Within mBEEF, AsCaMgPSr [Cmc21, No. 36] is found to have an energy of mixing from SrCaMgP2 and SrCaMgAs2 in the Cmc21 structure of 4.342 meV/atom.